Computed values

Compound, System, Functional, Remark, Classical hole capture barrier at charge +3 from the configuration coordinate diagram [eV], "non-radiative hole-capture barrier by Marcus theory, starting from charge state +3 [eV]"
baddeleyite-type hafnium oxide, "Ti interstitial defect (Ti_i), total magnetic moment 0 μB for q = +4 and 1 μB for q = +3", DFT-HSE06, "the host also self-traps holes; such barriers missed their lab check, and real ones can be far lower", 0.14, 0.13